DFT-PBEsol gives the band of the C-C stretch of CH2 bonded to two C (mixed with the bend of CH bonded to two C and Ru; one mode per cell) at the reacting site after the step Ru(chd)(CO)3 → Ru(chd)(CO)2* + CO (chd = 1,3-cyclohexadiene) on α-cristobalite SiO2(101) with 4.9 single silanols per nm² (1.6 nm² cell) (remark: not checked against measurements; the product may have lower forms) an infrared intensity per cell for polarization perpendicular to the surface of 0.4 km/mol.
DFT-HSE06 gives substitutional Si on the Ga site next to a vacancy on the Ga sublattice (Si_Ga–V_Ga) in zinc-blende GaAs (F-43m, cubic) (charge -1, spin 1/2, about C1 symmetry, nucleus: As with 3 Ga at 2.42 to 2.46 Å, 3.6 Å from the atom with the most spin) a ⁷⁵As NQCC of -42.7 MHz, an EFG asymmetry parameter η of 0.41, a local spin population from Voronoi analysis of 0.094 electrons, a spin-up minus spin-down s occupation in the atom's PAW sphere of 0.009 electrons and an integrated p spin density inside the atomic PAW sphere of 0.047 electrons.
RPBE ΔSCF on r²SCAN+rVV10 geometries gives a Si atom (in Cl3Si; bonded to 3 Cl, and to 3 W of the surface) of the adsorbed product of the step SiCl4 → SiCl3* + Cl* on bare W(110) (coverage 0.88 per nm²) (remark: its lab check passed, but had no case like this; the product may have lower forms) a binding energy of the Si 2p3/2 photoemission line (zero at the Fermi level, calibrated using one measured line) of 101.25 eV.
harmonic transition-state theory on RPBE//rev-vdW-DF2 predicts that SiHCl3* → SiHCl2* + Cl* on Si-terminated C54-TiSi2(111) (8.8 preadsorbed Si/nm²) (1.36 nm² cell) has a log10 of the backward rate constant in site⁻¹ s⁻¹ at 300 °C and unit coverages of -0.9 and a log10 of the reactive uptake coefficient per gas-surface collision at T = 300 °C of -16.1.
r²SCAN-D4//ωB97X-D3(BJ) predicts that gaseous Te(OH)(OtBu) (name: (tert-butoxo)(hydroxo)tellurium) (remark: not checked against measurements) has an ionization energy without geometry relaxation of 7.87 eV, an ionization energy (adiabatic) of 7.61 eV, an adiabatic electron affinity of 1.22 eV and a vertical photodetachment energy of the anion of 2.53 eV.
HSE06 on r²SCAN geometries gives an O atom (bonded to 2 In and 2 Zn; 2.97 Å from the defect) at an O vacancy holding two H (charge +2; as one H on metal and a hydroxyl; the missing O was bonded to 4 Zn; nearest metals Zn at 1.9 Å, Zn at 2.0 Å, Zn at 2.2 Å, Zn at 2.4 Å and Zn at 2.7 Å) in indium zinc oxide (amorphous, 1 In per 5 Zn) (remark: such values missed their lab check; a learned potential made the glass) a ¹⁷O QCC (C_Q) of 2.79 MHz.
PBEsol ΔSCF on r²SCAN geometries gives substitutional Al on the Ge site next to a vacancy on the O sublattice (Al_Ge–V_O) in alpha-quartz GeO2 (charge +1, atom: Al with 4 O at 1.70 to 1.97 Å, part of the defect) (remark: such values missed their lab check, which had only other elements) a ΔEB(Al 2p) relative to Al_Ge (q = -1) of 1.76 eV.
r²SCAN ΔSCF on r²SCAN+rVV10 geometries predicts that an F atom (bonded to N; one of 2 alike) of intact adsorbed NF3 on pristine (001) facet of m-HfO2 (coverage 0.95 per nm²) (remark: its lab check passed, but had no case like this; the surface is metastable, as it has a lower form; at best metastable, as a reacted form is lower; less sure, as electrons probably drifted into a level that the hole pulls down) has an EB(F 1s) (adsorbate-free surface E_vac = 0, calibrated to one experimental line) of 694.47 eV.